First-principles data

r2SCAN + Boltzmann transport with a constant relaxation time predicts that Sr2Pd3P3 (No. 71) (r2SCAN-optimized geometry with lattice parameters a < b < c) (remark: this method missed its lab check on Hall coefficients for a constant mean free path; a component's sign depends on the scattering that is assumed; so anisotropic that a polycrystal's value can lie far from the mean) has an ordinary RH (B ∥ a, B → 0, 295 K) of -2.68 ×10⁻¹⁰ m³/C, an ordinary Hall coefficient R0 at 295 K in a weak field parallel to b (negative for electron-like carriers) of 5.80 ×10⁻¹⁰ m³/C, an ordinary Hall coefficient R0 in the low-field limit (T = 295 K, H ∥ c, negative for electrons) of 0.795 ×10⁻¹⁰ m³/C and an orientation-averaged normal Hall coefficient at 295 K (low field, negative for n-type conduction) of 1.30 ×10⁻¹⁰ m³/C. HSE06 + Boltzmann transport with a constant mean free path gives Ta2CrB2 (No. 127) (r2SCAN-relaxed structure) (remark: the same calculation in r2SCAN missed its lab check; a component's sign depends on the scattering that is assumed) an ordinary RH (B ∥ a, B → 0, 295 K) of -5.16 ×10⁻¹⁰ m³/C, an ordinary Hall coefficient R0 in the low-field limit (T = 295 K, H ∥ c, negative for electrons) of -7.82 ×10⁻¹⁰ m³/C and an orientation-averaged normal Hall coefficient at 295 K (low field, negative for n-type conduction) of -6.05 ×10⁻¹⁰ m³/C. PBEsol + Boltzmann transport with a constant relaxation time gives Nb5Si3B (No. 193) (r2SCAN-relaxed structure) (remark: the same calculation in r2SCAN missed its lab check on Hall coefficients for a constant mean free path; the mean Hall coefficient's sign depends on the scattering that is assumed) an ordinary RH (B ∥ a, B → 0, 295 K) of -5.71 ×10⁻¹⁰ m³/C, an ordinary Hall coefficient R0 in the low-field limit (T = 295 K, H ∥ c, negative for electrons) of 1.07 ×10⁻¹⁰ m³/C and an orientation-averaged normal Hall coefficient at 295 K (low field, negative for n-type conduction) of -3.45 ×10⁻¹⁰ m³/C. r2SCAN + Boltzmann transport with electron-phonon scattering gives A15 Nb3Ir (remark: this method missed its lab check on Hall coefficients for a constant mean free path) a 295 K ordinary Hall coeff. (low field, − for electrons, + for holes) of 1.20 ×10⁻¹⁰ m³/C and a lattice-scattering-limited Hall mobility at 295 K of 4.1 cm2/V·s. PBEsol + Boltzmann transport with a constant mean free path predicts that YZnGe (No. 194) (r2SCAN-relaxed structure) (remark: the same calculation in r2SCAN missed its lab check; the mean Hall coefficient's sign depends on the scattering that is assumed) has an ordinary RH (B ∥ a, B → 0, 295 K) of -5.30 ×10⁻¹⁰ m³/C, an ordinary Hall coefficient R0 in the low-field limit (T = 295 K, H ∥ c, negative for electrons) of -2.52 ×10⁻¹⁰ m³/C and an orientation-averaged normal Hall coefficient at 295 K (low field, negative for n-type conduction) of -4.38 ×10⁻¹⁰ m³/C. r2SCAN + Boltzmann transport with a constant mean free path gives Be4B (No. 129) (r2SCAN-relaxed structure) (remark: this method missed its lab check; so anisotropic that a polycrystal's value can lie far from the mean) an ordinary RH (B ∥ a, B → 0, 295 K) of 1.33 ×10⁻¹⁰ m³/C, an ordinary Hall coefficient R0 in the low-field limit (T = 295 K, H ∥ c, negative for electrons) of -0.571 ×10⁻¹⁰ m³/C and an orientation-averaged normal Hall coefficient at 295 K (low field, negative for n-type conduction) of 0.700 ×10⁻¹⁰ m³/C. r2SCAN + spin-orbit coupling + Boltzmann transport with a constant mean free path predicts that CaIn (No. 139) (r2SCAN-relaxed structure) (remark: the same calculation in r2SCAN missed its lab check; a component's sign depends on the scattering that is assumed; so anisotropic that a polycrystal's value can lie far from the mean) has an ordinary RH (B ∥ a, B → 0, 295 K) of 2.73 ×10⁻¹⁰ m³/C, an ordinary Hall coefficient R0 in the low-field limit (T = 295 K, H ∥ c, negative for electrons) of -0.960 ×10⁻¹⁰ m³/C and an orientation-averaged normal Hall coefficient at 295 K (low field, negative for n-type conduction) of 1.50 ×10⁻¹⁰ m³/C. HSE06 + Boltzmann transport with a constant mean free path predicts that ZrMoP (No. 189) (r2SCAN-relaxed structure) (remark: the same calculation in r2SCAN missed its lab check; the mean Hall coefficient's sign depends on the scattering that is assumed; so anisotropic that a polycrystal's value can lie far from the mean) has an ordinary RH (B ∥ a, B → 0, 295 K) of 4.58 ×10⁻¹⁰ m³/C, an ordinary Hall coefficient R0 in the low-field limit (T = 295 K, H ∥ c, negative for electrons) of -7.92 ×10⁻¹⁰ m³/C and an orientation-averaged normal Hall coefficient at 295 K (low field, negative for n-type conduction) of 0.410 ×10⁻¹⁰ m³/C. r2SCAN + spin-orbit coupling + Boltzmann transport with a constant relaxation time gives CaPtCd (No. 62) (DFT-r2SCAN optimised structure, b0 < a0 < c0) (remark: the same calculation in r2SCAN missed its lab check on Hall coefficients for a constant mean free path) an ordinary RH (B ∥ a, B → 0, 295 K) of 0.521 ×10⁻¹⁰ m³/C, an ordinary Hall coefficient R0 at 295 K in a weak field parallel to b (negative for electron-like carriers) of -1.96 ×10⁻¹⁰ m³/C, an ordinary Hall coefficient R0 in the low-field limit (T = 295 K, H ∥ c, negative for electrons) of 0.821 ×10⁻¹⁰ m³/C and an orientation-averaged normal Hall coefficient at 295 K (low field, negative for n-type conduction) of -0.206 ×10⁻¹⁰ m³/C. LAK + Boltzmann transport with a constant relaxation time predicts that L12 YPt3 (r2SCAN-relaxed structure) (remark: the same calculation in r2SCAN missed its lab check on Hall coefficients for a constant mean free path) has a 295 K ordinary Hall coeff. (low field, − for electrons, + for holes) of 2.12 ×10⁻¹⁰ m³/C. LAK + Boltzmann transport with a constant relaxation time predicts that Ni3Sn-type LaAl3 (r2SCAN-relaxed structure) (remark: the same calculation in r2SCAN missed its lab check on Hall coefficients for a constant mean free path; the mean Hall coefficient's sign depends on the scattering that is assumed; so anisotropic that a polycrystal's value can lie far from the mean) has an ordinary RH (B ∥ a, B → 0, 295 K) of 5.06 ×10⁻¹⁰ m³/C, an ordinary Hall coefficient R0 in the low-field limit (T = 295 K, H ∥ c, negative for electrons) of 3.26 ×10⁻¹⁰ m³/C and an orientation-averaged normal Hall coefficient at 295 K (low field, negative for n-type conduction) of 4.46 ×10⁻¹⁰ m³/C. r2SCAN + spin-orbit coupling + Boltzmann transport with a constant mean free path predicts that C15 TaCr2 (r2SCAN-relaxed structure) (remark: the same calculation in r2SCAN missed its lab check) has a 295 K ordinary Hall coeff. (low field, − for electrons, + for holes) of 0.920 ×10⁻¹⁰ m³/C. HSE06 + Boltzmann transport with a constant mean free path predicts that SrPdTl2 (No. 63) (r2SCAN-relaxed structure, a < c < b) (remark: the same calculation in r2SCAN missed its lab check; a component's sign depends on the scattering that is assumed) has an ordinary RH (B ∥ a, B → 0, 295 K) of -2.74 ×10⁻¹⁰ m³/C, an ordinary Hall coefficient R0 at 295 K in a weak field parallel to b (negative for electron-like carriers) of 0.202 ×10⁻¹⁰ m³/C, an ordinary Hall coefficient R0 in the low-field limit (T = 295 K, H ∥ c, negative for electrons) of -1.24 ×10⁻¹⁰ m³/C and an orientation-averaged normal Hall coefficient at 295 K (low field, negative for n-type conduction) of -1.26 ×10⁻¹⁰ m³/C. HSE06 + Boltzmann transport with a constant relaxation time predicts that Zr2CuSi4 (No. 63) (r²SCAN geometry, c < a < b setting) (remark: the same calculation in r2SCAN missed its lab check on Hall coefficients for a constant mean free path; a component's sign depends on the scattering that is assumed; so anisotropic that a polycrystal's value can lie far from the mean) has an ordinary RH (B ∥ a, B → 0, 295 K) of 8.21 ×10⁻¹⁰ m³/C, an ordinary Hall coefficient R0 at 295 K in a weak field parallel to b (negative for electron-like carriers) of -0.338 ×10⁻¹⁰ m³/C, an ordinary Hall coefficient R0 in the low-field limit (T = 295 K, H ∥ c, negative for electrons) of 11.0 ×10⁻¹⁰ m³/C and an orientation-averaged normal Hall coefficient at 295 K (low field, negative for n-type conduction) of 6.30 ×10⁻¹⁰ m³/C. LAK + Boltzmann transport with a constant mean free path predicts that anti-CdI2-type Ti2O (No. 164) (r2SCAN-relaxed structure) (remark: the same calculation in r2SCAN missed its lab check; a component's sign depends on the scattering that is assumed) has an ordinary RH (B ∥ a, B → 0, 295 K) of -3.86 ×10⁻¹⁰ m³/C, an ordinary Hall coefficient R0 in the low-field limit (T = 295 K, H ∥ c, negative for electrons) of 0.266 ×10⁻¹⁰ m³/C and an orientation-averaged normal Hall coefficient at 295 K (low field, negative for n-type conduction) of -2.48 ×10⁻¹⁰ m³/C. r2SCAN + Boltzmann transport with a constant relaxation time gives Ba7Al13 (P-3m1) (r2SCAN structure) (remark: this method missed its lab check on Hall coefficients for a constant mean free path; a component's sign depends on the scattering that is assumed; so anisotropic that a polycrystal's value can lie far from the mean) an ordinary RH (B ∥ a, B → 0, 295 K) of 6.77 ×10⁻¹⁰ m³/C, an ordinary Hall coefficient R0 in the low-field limit (T = 295 K, H ∥ c, negative for electrons) of -2.31 ×10⁻¹⁰ m³/C and an orientation-averaged normal Hall coefficient at 295 K (low field, negative for n-type conduction) of 3.74 ×10⁻¹⁰ m³/C. PBEsol + Boltzmann transport with a constant relaxation time gives La2CuGe6 (Amm2) (r2SCAN structure, axes b < a < c) (remark: the same calculation in r2SCAN missed its lab check on Hall coefficients for a constant mean free path; so anisotropic that a polycrystal's value can lie far from the mean) an ordinary RH (B ∥ a, B → 0, 295 K) of 4.73 ×10⁻¹⁰ m³/C, an ordinary Hall coefficient R0 at 295 K in a weak field parallel to b (negative for electron-like carriers) of 11.4 ×10⁻¹⁰ m³/C, an ordinary Hall coefficient R0 in the low-field limit (T = 295 K, H ∥ c, negative for electrons) of 1.97 ×10⁻¹⁰ m³/C and an orientation-averaged normal Hall coefficient at 295 K (low field, negative for n-type conduction) of 6.02 ×10⁻¹⁰ m³/C. HSE06 + Boltzmann transport with a constant relaxation time predicts that LiLaSn2 (Cmcm) (r2SCAN structure, axes c < a < b) (remark: the same calculation in r2SCAN missed its lab check on Hall coefficients for a constant mean free path; so anisotropic that a polycrystal's value can lie far from the mean) has an ordinary RH (B ∥ a, B → 0, 295 K) of -20.7 ×10⁻¹⁰ m³/C, an ordinary Hall coefficient R0 at 295 K in a weak field parallel to b (negative for electron-like carriers) of 3.25 ×10⁻¹⁰ m³/C, an ordinary Hall coefficient R0 in the low-field limit (T = 295 K, H ∥ c, negative for electrons) of -17.0 ×10⁻¹⁰ m³/C and an orientation-averaged normal Hall coefficient at 295 K (low field, negative for n-type conduction) of -11.5 ×10⁻¹⁰ m³/C. LAK + Boltzmann transport with a constant mean free path gives KHg2 (Imma) (r2SCAN structure, axes a < b < c) (remark: the same calculation in r2SCAN missed its lab check) an ordinary RH (B ∥ a, B → 0, 295 K) of -3.08 ×10⁻¹⁰ m³/C, an ordinary Hall coefficient R0 at 295 K in a weak field parallel to b (negative for electron-like carriers) of -4.63 ×10⁻¹⁰ m³/C, an ordinary Hall coefficient R0 in the low-field limit (T = 295 K, H ∥ c, negative for electrons) of -2.99 ×10⁻¹⁰ m³/C and an orientation-averaged normal Hall coefficient at 295 K (low field, negative for n-type conduction) of -3.57 ×10⁻¹⁰ m³/C. LAK + Boltzmann transport with a constant relaxation time predicts that LuCuSn (No. 186) (r2SCAN-relaxed structure) (remark: the same calculation in r2SCAN missed its lab check on Hall coefficients for a constant mean free path; the mean Hall coefficient's sign depends on the scattering that is assumed; so anisotropic that a polycrystal's value can lie far from the mean) has an ordinary RH (B ∥ a, B → 0, 295 K) of 17.5 ×10⁻¹⁰ m³/C, an ordinary Hall coefficient R0 in the low-field limit (T = 295 K, H ∥ c, negative for electrons) of 27.2 ×10⁻¹⁰ m³/C and an orientation-averaged normal Hall coefficient at 295 K (low field, negative for n-type conduction) of 20.7 ×10⁻¹⁰ m³/C. r2SCAN + Boltzmann transport with a constant mean free path predicts that YMgPd (No. 189) (r2SCAN-relaxed structure) (remark: this method missed its lab check; the mean Hall coefficient's sign depends on the scattering that is assumed; the bands' parts of the mean Hall coefficient nearly cancel, so unequal scattering could change even its sign; so anisotropic that a polycrystal's value can lie far from the mean) has an ordinary RH (B ∥ a, B → 0, 295 K) of -0.859 ×10⁻¹⁰ m³/C, an ordinary Hall coefficient R0 in the low-field limit (T = 295 K, H ∥ c, negative for electrons) of 1.90 ×10⁻¹⁰ m³/C and an orientation-averaged normal Hall coefficient at 295 K (low field, negative for n-type conduction) of 0.061 ×10⁻¹⁰ m³/C. r2SCAN + spin-orbit coupling + Boltzmann transport with a constant relaxation time gives NbRhSi (Pnma) (r2SCAN structure, axes b < a < c) (remark: the same calculation in r2SCAN missed its lab check on Hall coefficients for a constant mean free path; the mean Hall coefficient's sign depends on the scattering that is assumed) an ordinary RH (B ∥ a, B → 0, 295 K) of -4.07 ×10⁻¹⁰ m³/C, an ordinary Hall coefficient R0 at 295 K in a weak field parallel to b (negative for electron-like carriers) of -0.021 ×10⁻¹⁰ m³/C, an ordinary Hall coefficient R0 in the low-field limit (T = 295 K, H ∥ c, negative for electrons) of -21.7 ×10⁻¹⁰ m³/C and an orientation-averaged normal Hall coefficient at 295 K (low field, negative for n-type conduction) of -8.59 ×10⁻¹⁰ m³/C. PBEsol + Boltzmann transport with a constant mean free path predicts that L12 NbRu3 (r2SCAN-relaxed structure) (remark: the same calculation in r2SCAN missed its lab check) has a 295 K ordinary Hall coeff. (low field, − for electrons, + for holes) of 0.790 ×10⁻¹⁰ m³/C. r2SCAN + spin-orbit coupling + Boltzmann transport with a constant mean free path gives Pd3Si (No. 62) (r²SCAN geometry, c < a < b setting) (remark: the same calculation in r2SCAN missed its lab check) an ordinary RH (B ∥ a, B → 0, 295 K) of 7.69 ×10⁻¹⁰ m³/C, an ordinary Hall coefficient R0 at 295 K in a weak field parallel to b (negative for electron-like carriers) of -13.2 ×10⁻¹⁰ m³/C, an ordinary Hall coefficient R0 in the low-field limit (T = 295 K, H ∥ c, negative for electrons) of 4.29 ×10⁻¹⁰ m³/C and an orientation-averaged normal Hall coefficient at 295 K (low field, negative for n-type conduction) of -0.407 ×10⁻¹⁰ m³/C. r2SCAN + Boltzmann transport with a constant relaxation time predicts that Zr4NiP (No. 124) (r2SCAN-relaxed structure) (remark: this method missed its lab check on Hall coefficients for a constant mean free path) has an ordinary RH (B ∥ a, B → 0, 295 K) of 2.82 ×10⁻¹⁰ m³/C, an ordinary Hall coefficient R0 in the low-field limit (T = 295 K, H ∥ c, negative for electrons) of -3.49 ×10⁻¹⁰ m³/C and an orientation-averaged normal Hall coefficient at 295 K (low field, negative for n-type conduction) of 0.719 ×10⁻¹⁰ m³/C. r2SCAN + Boltzmann transport with a constant relaxation time gives Ag3O (No. 162) (r2SCAN-relaxed structure) (remark: this method missed its lab check on Hall coefficients for a constant mean free path; it has a gap, or nearly one, in some functional, so may be no metal; a component's sign depends on the scattering that is assumed) an ordinary RH (B ∥ a, B → 0, 295 K) of -55.6 ×10⁻¹⁰ m³/C, an ordinary Hall coefficient R0 in the low-field limit (T = 295 K, H ∥ c, negative for electrons) of -13.2 ×10⁻¹⁰ m³/C and an orientation-averaged normal Hall coefficient at 295 K (low field, negative for n-type conduction) of -41.5 ×10⁻¹⁰ m³/C. PBEsol + Boltzmann transport with a constant mean free path gives inverse perovskite Ti3AlN (r2SCAN-relaxed structure) (remark: the same calculation in r2SCAN missed its lab check; the lattice has imaginary phonons at 295 K in one or more functionals) a 295 K ordinary Hall coeff. (low field, − for electrons, + for holes) of 4.63 ×10⁻¹⁰ m³/C. r2SCAN + Boltzmann transport with electron-phonon scattering gives ZrGa2-type Al2Ti (cell edges ordered a < c < b) (remark: this method missed its lab check on Hall coefficients for a constant mean free path) an ordinary RH (B ∥ a, B → 0, 295 K) of -5.81 ×10⁻¹⁰ m³/C, an ordinary Hall coefficient R0 at 295 K in a weak field parallel to b (negative for electron-like carriers) of -2.39 ×10⁻¹⁰ m³/C, an ordinary Hall coefficient R0 in the low-field limit (T = 295 K, H ∥ c, negative for electrons) of 1.04 ×10⁻¹⁰ m³/C, an orientation-averaged normal Hall coefficient at 295 K (low field, negative for n-type conduction) of -2.38 ×10⁻¹⁰ m³/C and a phonon-limited μH at 295 K (from directional averages) of 15 cm2/V·s. LAK + Boltzmann transport with a constant relaxation time gives Y3In5 (Cmcm) (r2SCAN structure, axes b < a < c) (remark: the same calculation in r2SCAN missed its lab check on Hall coefficients for a constant mean free path; the mean Hall coefficient's sign depends on the scattering that is assumed) an ordinary RH (B ∥ a, B → 0, 295 K) of -1.30 ×10⁻¹⁰ m³/C, an ordinary Hall coefficient R0 at 295 K in a weak field parallel to b (negative for electron-like carriers) of -5.59 ×10⁻¹⁰ m³/C, an ordinary Hall coefficient R0 in the low-field limit (T = 295 K, H ∥ c, negative for electrons) of -5.17 ×10⁻¹⁰ m³/C and an orientation-averaged normal Hall coefficient at 295 K (low field, negative for n-type conduction) of -4.02 ×10⁻¹⁰ m³/C. r2SCAN + spin-orbit coupling + Boltzmann transport with a constant mean free path gives BaRh2Si2 (No. 14) (crystal structure from r²SCAN, cell edges b, c, a in order of increasing length) (remark: the same calculation in r2SCAN missed its lab check; the mean Hall coefficient's sign depends on the scattering that is assumed; so anisotropic that a polycrystal's value can lie far from the mean) an orientation-averaged normal Hall coefficient at 295 K (low field, negative for n-type conduction) of 1.45 ×10⁻¹⁰ m³/C. r2SCAN + spin-orbit coupling + Boltzmann transport with a constant relaxation time gives Zr5AlSn3 (No. 193) (r2SCAN-relaxed structure) (remark: the same calculation in r2SCAN missed its lab check on Hall coefficients for a constant mean free path; so anisotropic that a polycrystal's value can lie far from the mean) an ordinary RH (B ∥ a, B → 0, 295 K) of -0.275 ×10⁻¹⁰ m³/C, an ordinary Hall coefficient R0 in the low-field limit (T = 295 K, H ∥ c, negative for electrons) of 10.1 ×10⁻¹⁰ m³/C and an orientation-averaged normal Hall coefficient at 295 K (low field, negative for n-type conduction) of 3.17 ×10⁻¹⁰ m³/C. RPBE + Boltzmann transport with electron-phonon scattering predicts that Ba (No. 225) (remark: the same calculation in r2SCAN missed its lab check on Hall coefficients for a constant mean free path; the lattice has imaginary phonons at 295 K in one or more functionals) has a 295 K ordinary Hall coeff. (low field, − for electrons, + for holes) of 40.9 ×10⁻¹⁰ m³/C and a lattice-scattering-limited Hall mobility at 295 K of 65 cm2/V·s.